Computed values

chalcopyrite ZnSiAs2 (space group I-42d) by r2SCAN shifted to the HSE06 gap → calculated absorption threshold measured from the band-gap energy 0.39 eV, absorption threshold for vertical transitions at α = 10 μm⁻¹ 2.73 eV, direct-transition absorption coefficient α(589 nm) 0.57 per μm, η_max of an ideal 0.5 μm thick solar cell (direct transitions only) 16.0 %
ClK3O4 (space group Immm, No. 71) by r2SCAN shifted to the HSE06 gap → calculated absorption threshold measured from the band-gap energy 0.25 eV, absorption threshold for vertical transitions at α = 10 μm⁻¹ 2.45 eV, direct-transition absorption coefficient α(589 nm) 0.00 per μm, η_max of an ideal 0.5 μm thick solar cell (direct transitions only) 11.2 %
InSe6Sr5 (space group C2/m, No. 12) by r2SCAN+rVV10 shifted to the HSE06 gap → calculated absorption threshold measured from the band-gap energy 0.06 eV, absorption threshold for vertical transitions at α = 10 μm⁻¹ 0.69 eV, direct-transition absorption coefficient α(589 nm) 4.0 per μm, η_max of an ideal 0.5 μm thick solar cell (direct transitions only) 7.0 %
Cs3CeDy3Se8 (space group R-3m) by r2SCAN+rVV10 shifted to the HSE06 gap (remark: 4f levels left out) → calculated absorption threshold measured from the band-gap energy 0.35 eV, absorption threshold for vertical transitions at α = 10 μm⁻¹ 2.54 eV, direct-transition absorption coefficient α(589 nm) 0.24 per μm, η_max of an ideal 0.5 μm thick solar cell (direct transitions only) 15.6 %